DFT results

Calculations on a surface Cu atom (bonded to O, and to Cl of the adsorbate; 0.7 Å below the adsorbate-free surface's top heavy atom; Cu-O 1.85 Å, Cu-adsorbate Cl 2.10 Å) beside reacted Si(nPr)Cl3 (split into C3H7Cl2Si (on Cu and O) and Cl (on Cu)) on bare Cu2O(111) (coverage 0.81 per nm²) with HSE06 ΔSCF on r²SCAN+rVV10 geometries (remark: its lab check passed, but had no case like this; another termination may be more stable; the surface is metastable, as it has a lower form; includes a rearrangement of the slab; other products may be lower; less sure for a transition metal in a compound) yield a Cu 2p3/2 CLS relative to the substrate component of 0.33 eV.